| compound | space group | theory | calculated maximum bandgap in the neighbourhood of the Fermi energy [eV] | calculated HOMO-LUMO energy gap ΔEHL [eV] |
|---|---|---|---|---|
| K2TiO3 | Cmcm | N12-SX | 5.279 | 5.279 |